DFT results

Compound, Symmetry, System, Method, Remark, Result
cesium iodide, -, "(110)-oriented slab, ≈10 Å thick, Cs → K substitution at the outermost Cs sites", PBE, -, mean nearest-neighbour (NN) spacing 3.825 Å; thickness excluding van der Waals radii 6.326 Å; shortest interatomic distance between a substituted site and the remainder of the film 3.718 Å
SnC2Si5, Cm, -, r2SCAN, -, N(E) within ~0.4 eV of E_F 0.230 states/eV per atom; highest Γ-point phonon frequency of the simulation cell 830.4 cm⁻¹
hafnium silicate, Pmn21, "(100)-oriented surface, t_film = 8.9 Å", PBE, doubtful: it includes the strain energy of another functional's geometry, specific surface energy 0.78 J/m²
indium gallium aluminum arsenide (InGa3Al2As6), P3m1, "Ga-site Ge (site 1 of 3), 1-in-12 replacement", PBE, -, a-axis length 4.136 Å; c-axis lattice parameter 20.16 Å; average distance from the impurity site to the 4 nearest atoms 2.547 Å; ΔV/V (per-atom volumes) 0.767 %
zirconium titanium nitride (ZrTiN2), C2/m, "(010)-oriented surface, t_film = 14.0 Å", PBEsol, -, specific surface energy 2.73 J/m²
cobalt palladium silicide (CoPdSi2), P21, "(001)-oriented surface, t_film = 4.6 Å", revPBE, doubtful: it includes the strain energy of another functional's geometry, specific surface energy 0.88 J/m²
SnPtSe4, P2/m, "In substituting for Sn, 1 in 4", SevenNet-l3i5 (machine-learned potential), doubtful: it includes the strain energy of another functional's geometry, substitution energy 0.03 eV
SnPtSSe3, P3m1, "S-site P, 1-in-4 replacement", vdW-DF-C09, -, N(E) within ~0.4 eV of E_F 0.164 states/eV per atom